Simulation summary

Ba3Sc2HfO9 in P-3m1 (+1% biaxial strain in the (0001) plane) was studied in DFT-r2SCAN, where its lattice constant a equals 5.969 Å, its lattice constant c equals 7.192 Å, its density equals 6.169 g/cm³, its mean distance to the nearest neighbour equals 2.255 Å, its shortest distance from Sc to its first shell of neighbours equals 2.102 Å and its longest distance from Sc to its first shell of neighbours equals 2.122 Å.

SrTiNiAs$_2$ in I$\bar{4}$m2 was studied in DFT-r2SCAN, where its lattice constant a equals 3.968 Å, its lattice constant c equals 12.92 Å, its density equals 5.617 g/cm³ and its mean distance to the nearest neighbour equals 2.634 Å.